amorphous phase of In-Ga-Zn-O with 2:2:1 cation stoichiometry, O atom (bonded to 1 In, 1 Ga and 1 Zn; 3.85 Å from the defect) at interstitial H (charge +1; as a hydroxyl; nearest metals In at 2.3 Å, In at 2.6 Å, In at 2.7 Å, In at 2.7 Å and Ga at 3.0 Å)
functional: HSE06 on r2SCAN geometries
remark: such values missed their lab check; a learned potential made the glass; includes a lasting rearrangement of the glass; the sign means little, as η is near 1
NQCC C_Q for ¹⁷O: 2.94 MHz